* GaN(10-10) (one OH per top Ga, one H per top N) after HF adsorption of 2.0 nm⁻², 0.99 nm² cell: r2SCAN+rVV10 (remark: a rebuilt layer, which a real surface needn't reach; from a provisional projection) ⟨ICOHP⟩ of F–Ga bonds, added F bound to 1 Ga -5.70 eV, average covalent bond order ICOBI between F and Ga for newly added F bonded to 1 Ga 0.51